Calculated properties

When SnPtGe (space group F4̄3m, #216) is calculated with PBEsol, the ΔEf is -0.4 eV atom⁻¹.